Computed values

PbGe2Br3Cl3 (space group P1) was studied in DFT-r2SCAN, where its electronic permittivity equals 4.41. Within DFT-r2SCAN, trigonal Li3H2F (space group No. 164) is found to have an electronic permittivity of 2.97, a lowest optical vibration at Γ of 204 cm⁻¹, a highest vibration at Γ, with the longitudinal shift of 1157 cm⁻¹ and a mean frequency of the polar vibrations of 352 cm⁻¹. Lu3(BO3)(CO3)3 (space group R-3c) was studied in DFT-r2SCAN, where its electronic permittivity equals 2.88, its lowest optical vibration at Γ equals -47 cm⁻¹ and its highest vibration at Γ, with the longitudinal shift equals 1619 cm⁻¹. Measurements on Ga2S3 (γ, F-43m) find an electronic permittivity of 5.8 (298 K, infrared reflectivity). Within DFT-PBEsol, monoclinic Ga2S3 (gallium sulfide) (space group No. 5) is found to have an electronic permittivity of 6.69, a lowest optical vibration at Γ of 83 cm⁻¹, a highest vibration at Γ, with the longitudinal shift of 407 cm⁻¹ and a total width of the hyperbolic ranges of 106 cm⁻¹. monoclinic Na3Al(PO4)2 (space group No. 15) was studied in DFT-r2SCAN, where its electronic permittivity equals 2.51, its lowest optical vibration equals 68 cm⁻¹, its highest vibration at Γ, with the longitudinal shift equals 1199 cm⁻¹ and its polar coupling factor 1/ε∞ − 1/ε0 equals 0.279. Within DFT-r2SCAN, orthorhombic PbLuInS4 (lead lutetium indium sulfide) (space group No. 62) is found to have an electronic permittivity of 8.16, a lowest optical vibration at Γ of 21 cm⁻¹, a highest vibration at Γ, with the longitudinal shift of 332 cm⁻¹ and a mean frequency of the polar vibrations of 34 cm⁻¹. rhombohedral K2SnAs2O6 (space group No. 166) was studied in DFT-HSE06, where its electronic permittivity equals 3.21, its lowest optical vibration at Γ equals 62 cm⁻¹ and its highest vibration at Γ, with the longitudinal shift equals 783 cm⁻¹. monoclinic Ba2As2O7 (space group No. 5) was studied in DFT-r2SCAN, where its electronic permittivity equals 2.85, its lowest optical vibration at Γ equals -42 cm⁻¹ and its highest vibration at Γ, with the longitudinal shift equals 922 cm⁻¹. Within DFT-r2SCAN, monoclinic BaPbCl4 (barium lead chloride) (space group No. 11) is found to have an electronic permittivity of 3.86. Within HSE06+D3, rhombohedral ordered PbTe0.5Se0.5 (space group No. 166) is found to have an electronic permittivity of 20.61, a lowest optical vibration at Γ of 52 cm⁻¹ and a highest vibration at Γ, with the longitudinal shift of 146 cm⁻¹. monoclinic Na2TaSbO6 (space group No. 14) was studied in DFT-r2SCAN, where its electronic permittivity equals 4.22, its lowest optical vibration at Γ equals 80 cm⁻¹, its highest vibration at Γ, with the longitudinal shift equals 939 cm⁻¹ and its mean frequency of the polar vibrations equals 112 cm⁻¹. rhombohedral HfHF3 (space group No. 166) was studied in DFT-r2SCAN, where its electronic permittivity equals 3.75, its lowest optical vibration equals -205 cm⁻¹, its highest vibration at Γ, with the longitudinal shift equals 1587 cm⁻¹, its largest principal refractive index equals 2.29 and its largest principal Born charge of Hf equals 6.10 e. Within DFT-r2SCAN, trigonal MgZn2P2 (magnesium zinc phosphide) (space group No. 164) is found to have an electronic permittivity of 10.59, a lowest optical vibration at Γ of 99 cm⁻¹, a highest vibration at Γ, with the longitudinal shift of 345 cm⁻¹ and a mean frequency of the polar vibrations of 194 cm⁻¹. Within DFT-r2SCAN, orthorhombic LiBe2F5 (lithium beryllium fluoride) (space group No. 37) is found to have an electronic permittivity of 1.71. Within DFT-r2SCAN, tetragonal Zr3GeO8 (space group No. 121) is found to have an electronic permittivity of 4.79, a lowest optical vibration of 134 cm⁻¹, a highest vibration at Γ, with the longitudinal shift of 797 cm⁻¹, a largest principal refractive index of 2.22 and a largest principal Born charge of Zr of 5.90 e. monoclinic TlPb2S2Br (space group No. 12) was studied in DFT-r2SCAN, where its electronic permittivity equals 8.43.